Formula & Space group & System & lab value & Theory & Result \\
\hline
CuNi$_{2}$Sn & Cmcm & - & - & DFT (PBE) & formation energy from the elements -0.11 eV/atom \\
Hf2Ta3NbN6 & P-6m2 & W substituting for Nb, 1 in 4 & - & DFT (PBEsol) & cell parameter a 2.986 Å; cell length c 16.63 Å; doped-site bond distance d$_{avg}$, averaged over the 6 nearest neighbours 2.151 Å; volume change per atom -0.258 % \\
N$_{3}$TaW$_{2}$ & P$\bar{6}$m2 & neutral H$_\text{i}$ defect, supercell of 24 atoms & - & DFT (PBE) & DOS near E$_{F}$ (about ±0.4 eV) 0.458 states/eV per atom \\
cubic AsGa & - & (110) face, film thickness 10.1 Å & surface energy = 0.73 J/m² (single crystal, (110) face, indentation bend fracture) & SevenNet-l3i5+D3(BJ) (machine-learned potential) & γ$_{surf}$ 0.81 J m⁻² \\